GAM run on tetragonal intermetallic MoRuAl (No. 107), zinc-on-aluminum substitution, site fraction 1/9 finished: density of states within about 0.4 eV of the Fermi energy = 0.536 states/eV per atom
r2SCAN+rVV10 run on triclinic Sn2W2TeS7 (No. 1) finished: density of states within about 0.4 eV of the Fermi energy = 0.324 states/eV per atom, Voigt–Reuss–Hill shear modulus = 14.31 GPa, Hill-averaged Young's modulus = 37.70 GPa, maximum zone-centre phonon frequency ω_max of the modelled cell = 389.7 cm⁻¹, ΔH_mix relative to WSnTe4 (Cm) and WSnS4 (Cm) = 1.915 meV/atom, Voigt-Reuss-Hill Poisson ratio ν_VRH = 0.317
r2SCAN+SOC run on monoclinic NbMo2Pt2Si6 (niobium molybdenum platinum silicide) (No. 8) finished: density of states within about 0.4 eV of the Fermi energy = 0.461 states/eV per atom
SOGGA run on rhombohedral intermetallic La6RhCo (No. 148) finished: density of states within about 0.4 eV of the Fermi energy = 1.160 states/eV per atom
HSE06 run on orthorhombic intermetallic Ti2V2Cu (No. 69) finished: density of states within about 0.4 eV of the Fermi energy = 0.837 states/eV per atom
HSE06 run on tetragonal HfRu2FeC (hafnium ruthenium iron carbide) (No. 123), neutral vacancy on the ruthenium sublattice, supercell of 30 atoms finished: density of states within about 0.4 eV of the Fermi energy = 0.305 states/eV per atom, electron spin polarization in an energy window around EF = -29.23 %, M_tot per cell = 12.75 μB, largest single-site spin moment (m_max) = 2.414 μB
PBEsol run on tetragonal intermetallic CoIn3 (No. 136) (remark: doubtful: the average over energy may be far from the value at the Fermi level itself, and can even change the other way) finished: density of states within about 0.4 eV of the Fermi energy = 0.430 states/eV per atom
r2SCAN run on cubic intermetallic TiFe4In (No. 216), tantalum-on-titanium substitution, site fraction 1/4 (remark: doubtful) finished: density of states within about 0.4 eV of the Fermi energy = 0.739 states/eV per atom, electron spin polarization in an energy window around EF = -27.41 %, M_tot per cell = 31.03 μB, largest single-site spin moment (m_max) = 2.445 μB
r2SCAN+SOC run on tetragonal Ti2Ge (titanium germanide) (No. 139) finished: density of states within about 0.4 eV of the Fermi energy = 0.925 states/eV per atom
mBEEF run on trigonal Ti6AuAs2 (titanium gold arsenide) (No. 157) finished: density of states within about 0.4 eV of the Fermi energy = 0.732 states/eV per atom
LDA run on orthorhombic intermetallic NbRh (No. 51) finished: density of states within about 0.4 eV of the Fermi energy = 0.898 states/eV per atom
PBEsol run on tetragonal intermetallic TiNiAg (No. 107), gold-on-nickel substitution, site fraction 1/9 finished: density of states within about 0.4 eV of the Fermi energy = 0.535 states/eV per atom
PBEsol run on monoclinic intermetallic W2Mo (No. 12), manganese-on-tungsten substitution (next to 6 Mo and 2 W), site fraction 1/16 finished: density of states within about 0.4 eV of the Fermi energy = 0.579 states/eV per atom, electron spin polarization in an energy window around EF = 13.00 %, M_tot per cell = 2.044 μB, largest single-site spin moment (m_max) = 2.307 μB
r2SCAN run on CuHf2Bi3 (P-4m2), Ge substituting for Bi (8-fold site), 1 in 12 finished: density of states within about 0.4 eV of the Fermi energy = 0.548 states/eV per atom
HSE06+D3(BJ) run on TiMo2VS8 (P3m1) finished: density of states within about 0.4 eV of the Fermi energy = 0.096 states/eV per atom, electron spin polarization in an energy window around EF = -8.15 %, largest single-site spin moment (m_max) = 1.042 μB
LDA run on tetragonal intermetallic Y5AgCu2 (No. 140) finished: density of states within about 0.4 eV of the Fermi energy = 1.256 states/eV per atom
WC run on hexagonal ZrVB4 (zirconium vanadium boride) (No. 191), niobium-on-zirconium substitution, site fraction 1/4 finished: density of states within about 0.4 eV of the Fermi energy = 0.372 states/eV per atom
AM05 run on rhombohedral intermetallic TiPd4Al3 (No. 166), zinc-on-aluminum substitution (site 1 of 2), site fraction 1/12 finished: density of states within about 0.4 eV of the Fermi energy = 0.547 states/eV per atom
r2SCAN run on hexagonal intermetallic PdAu3Cu2In3 (No. 189), neutral gold-on-indium antisite, supercell of 27 atoms finished: density of states within about 0.4 eV of the Fermi energy = 0.322 states/eV per atom
PBEsol run on tetragonal intermetallic Ta2MnCuPt12 (No. 139) finished: density of states within about 0.4 eV of the Fermi energy = 0.619 states/eV per atom, electron spin polarization in an energy window around EF = 11.47 %, largest single-site spin moment (m_max) = 3.851 μB, ΔH_mix relative to TaMnPt6 (P4/mmm) and TaCuPt6 (P4/mmm) = 0.562 meV/atom
r2SCAN run on TiAgAl2 (P4/mmm), neutral Ti-on-Al antisite, 32-atom cell finished: density of states within about 0.4 eV of the Fermi energy = 0.519 states/eV per atom
PBEsol run on tetragonal intermetallic MgCdSc3Ag (No. 139) finished: density of states within about 0.4 eV of the Fermi energy = 1.022 states/eV per atom, Voigt–Reuss–Hill shear modulus = 36.81 GPa, Hill-averaged Young's modulus = 94.11 GPa, maximum zone-centre phonon frequency ω_max of the modelled cell = 261.7 cm⁻¹, ΔH_mix relative to Mg2Sc3Ag (P4/mmm) and Cd2Sc3Ag (P4/mmm) = -7.554 meV/atom, Voigt-Reuss-Hill Poisson ratio ν_VRH = 0.278
r2SCAN+SOC run on tetragonal intermetallic Pd7Au6Sn3 (No. 123), neutral interstitial carbon atom, supercell of 32 atoms finished: density of states within about 0.4 eV of the Fermi energy = 0.347 states/eV per atom
r2SCAN+SOC run on monoclinic Zr5Hf2C3N4 (No. 8) finished: density of states within about 0.4 eV of the Fermi energy = 0.219 states/eV per atom